BiSbSc2Te6 (No. 6) / SevenNet-0+D3(BJ) (machine-learned potential) / enthalpy of formation -0.71 eV atom⁻¹
AsNb2P7Ta2 (No. 1) / SCAN (remark: doubtful: it includes the strain energy of another functional's geometry) / enthalpy of formation -0.69 eV atom⁻¹
Hg3STe2 (No. 5) / PBEsol+D3(BJ) (remark: doubtful: it includes the strain energy of another functional's geometry) / enthalpy of formation -0.02 eV atom⁻¹
Al3CoLa3Sn2 (No. 189) / r2SCAN meta-GGA / enthalpy of formation -0.59 eV atom⁻¹
HfPdSi2 (Pmc21) / r²SCAN+rVV10+SOC (remark: doubtful: it includes the strain energy of another functional's geometry) / enthalpy of formation -0.46 eV atom⁻¹
Mg2GeSiO6 (P21/c) / GGA-PBEsol / enthalpy of formation -2.44 eV atom⁻¹
Br4CsH2K (No. 97) / GGA-PBEsol / enthalpy of formation -1.16 eV atom⁻¹
Co2IrTa2 (No. 127) / SCAN+rVV10 (remark: doubtful: it includes the strain energy of another functional's geometry) / enthalpy of formation -0.35 eV atom⁻¹
BaCaMg4Au6 (I4/mmm) / TPSS (remark: doubtful: it includes the strain energy of another functional's geometry) / enthalpy of formation -0.54 eV atom⁻¹
Sr4Mn3ReSi4 (I-42m) / r²SCAN+rVV10 / enthalpy of formation -0.39 eV atom⁻¹
GaLuO3 (No. 167) / GGA-PBEsol / enthalpy of formation -2.70 eV atom⁻¹
In5Ga3Se5S3 (P3m1) / r²SCAN+D3(BJ)-ATM / enthalpy of formation -0.68 eV atom⁻¹
Cs2PdTe2 (No. 55) / r²SCAN+D3(BJ) / enthalpy of formation -0.97 eV atom⁻¹
Fe4MnNiPt4 (No. 99) / r2SCAN meta-GGA (remark: not the ground state) / enthalpy of formation -0.32 eV atom⁻¹
CdF4Rb2 (No. 139) / r²SCAN+rVV10 / enthalpy of formation -2.80 eV atom⁻¹
LiO2 (No. 61) / r2SCAN meta-GGA / enthalpy of formation -0.98 eV atom⁻¹